DFT results

With r²SCAN on HSE06 geometries, we obtain for a Ta atom occupying a Hf lattice site in m-HfO₂ (charge state -1, total spin 1, approximate point group C1) an integrated spin density summed over all Hf sites of 0.25 electrons, an integrated spin density summed over all O sites of 0.54 electrons and an integrated spin density summed over all Ta sites of 1.21 electrons.